We ran r2SCAN on the (3 0 1) facet of samarium beryllium gallium oxide (Sm$_2$BeGa$_2$O$_7$) (P-42$_1$m, tetragonal) and found that its surface energy is 1.36 J/m2.

When the (-211) surface of PbLa6O4(PO4)4 (P-1) (against: InP) is calculated with r2SCAN (remark: about 1.1 eV less on a face of like energy), the semilocal ionisation energy is 6.67 eV and the semilocal electron affinity is 1.80 eV.

When zinc phosphorus trisulfide (P-1, triclinic) is calculated with HSE06, the computed least direct gap is 4.19 eV, the density is 2.66 g/cm³ and the energy above competing phases is 11 meV/atom. When Zn2P2S6 (monoclinic, C2/m) is measured, the density is 3.18 g/cm³.

We ran PBEsol on Al2 Mg1 O24 Si10 (P1, triclinic) and found that its volume is 21.8 Å³/atom.

When polonium dioxide (Fm-3m, cubic) is calculated with r2SCANh, the computed band gap is 2.57 eV.

We ran r2SCAN on the (10-12) facet of manganese germanide (Mn$_5$Ge$_3$) (P6$_3$/mcm, hexagonal) and found that its surface energy is 1.15 J/m2.

We ran r2SCAN on the (011) surface of Bi12RhTa2ReO28 (P1) and found that its surface energy is 0.53 J/m2.

When the (21-30) surface of Ta4CN3 (P-6m2) is calculated with r2SCAN, the surface energy is 2.92 J/m2.

We ran r2SCAN+rVV10 on As2 Eu4 O1 (I4/mmm, tetragonal) and found that its net magnetic moment is 4.00 μB/atom.

When intermetallic Co$_2$Ni$_9$ (Cmcm, orthorhombic) is calculated with r2SCAN, the formation energy is 0.03 eV/atom.

We ran r2SCAN on cubic Laves phase lanthanum dialuminide (Fd-3m, cubic) and found that its volume is 22.4 Å³/atom.

When the (0 1 0) facet of Sb1 Sc2 Si1 (Cmcm, orthorhombic) is calculated with the study of adsorption in HSE06 (starting from r2SCAN's structures), the adsorption energy of O by HSE06 is 0.03 eV.

We ran r2SCAN on niobium vanadium platinum boride (Nb$_4$V$_6$Pt$_5$B$_{18}$) (P-3m1, trigonal) and found that its volume is 9.7 Å³/atom.

We ran r2SCAN+U+rVV10 on copper(II) chromate (P-1, triclinic) and found that its density is 4.29 g/cm³.

When ordered MgSe$_{0.5}$S$_{0.5}$ (R-3m, rhombohedral) is calculated with r2SCAN, the computed least direct gap is 3.41 eV.

We ran r2SCAN+rVV10 on ScGaS3 (P3c1) and found that its net magnetic moment is 0.00 μB/atom.